Simulation summary

Formula, Space group, Case, Functional, Remark, Result
c-boron nitride, -, "S_i center, lowest-energy structure on the migration pathway", r²SCAN, a rival form or path lies close; not checked against measurements, "relaxation volume for q = +2, E_F at the VBM 20.3 Å^3; Ω_rel for q = +2 with E_F at the conduction-band minimum 21.4 Å^3"
HfSiO4, I41/amd, "Si on Hf's site, net spin 0 μB at charge 0 and 1 μB at charge -1", DD-r2SCAN, such values missed their lab check, "vertical optical emission energy, conduction band to defect, charge 0 before capture 0.57 eV; vertical photoionization energy for electron emission from charge state -1 5.20 eV; vertical emission energy for radiative capture of a hole by the defect in charge state -1 3.39 eV; vertical photoionization energy for hole emission from charge state 0 8.01 eV"
gas-phase dissociative ionization e⁻ + ZrH(NHMe)3 → Zr(NHMe)3⁺ + H + 2 e⁻, -, -, CCSD(T)//ωB97X-D3(BJ), not checked against measurements, thermochemical onset at 0 K 8.59 eV
CHNCH adsorbed on the Pt(111) surface, -, -, rev-vdW-DF2, -, closest C(ads)–Pt(surf) contact 1.97 Å; intramolecular C–H bond length of the adsorbed species 1.10 Å; longest C–N bond in the adsorbed species 1.38 Å